Computed values

1. Ag4Cu, (0001) film, thickness ≈ 11 Å, indexed as {111} in the underlying cubic cell, Au substituted for the outermost Ag: HISS calculated bandgap energy 0.00 eV
2. Zr2PdAl (P4/mmm): PBEsol+DMFT calculated bandgap energy 0.00 eV
3. Au3SbBi2 (100) surface (Cmcm), 13.6 Å thin film: HSE06 calculated bandgap energy 0.00 eV
4. FeNi5W2 (I4/mmm): WC calculated bandgap energy 0.00 eV
5. AlSiP3 (Pnma): HSEsol calculated bandgap energy 0.80 eV
6. ordered PtS1.5Se0.5 (Cm): HSE06+D3 calculated bandgap energy 0.97 eV
7. SrCa5O6 (010) surface (C2/m), 15.4 Å thin film: r2SCAN calculated bandgap energy 2.66 eV
8. Ba2Cu2HfS5 (C2/m): HSE06 calculated bandgap energy 1.08 eV
9. Ni3Cu7 (C2/m): HSE06 calculated bandgap energy 0.00 eV
10. Ti (Im-3m): revTPSS calculated bandgap energy 0.00 eV; vs expt.: band gap = 0 eV (β (bcc), metallic, no gap)
11. ZrSe (Cmcm): r2SCAN calculated bandgap energy 0.00 eV
12. RbSbO2 (C2/c): HSE06 calculated bandgap energy 3.29 eV